Ag by DFT (PBE) → VRH Poisson's ratio 0.361, aggregate compressional wave velocity V<sub>P</sub> 3.567 km/s, polycrystalline shear wave velocity 1.662 km/s, Debye temperature from elastic wave velocities 213.3 K [expt.: Poisson's ratio 0.367 (fcc), longitudinal speed of sound 3640 m/s, or 3.64 km/s (fcc, 293 K), transverse speed of sound 1590 m/s (from measured elastic properties), Debye temperature 215 K (fcc)]